DFT results

HSE06 ΔSCF on r2SCAN+rVV10 geometries run on bare monoclinic HfO2(-111), F atom (in C5HF6O2; bonded to C, and to Hf of the surface) of reacted hexafluoroacetylacetone (enol) (split into C5HF6O2 (on Hf) and H (on O)), coverage 0.76 per nm² (remark: not checked against measurements; other products may be lower) finished: core-level F 1s binding-energy shift relative to F bonded to C in gaseous Hhfac, a mean over 3 such atoms = -0.81 eV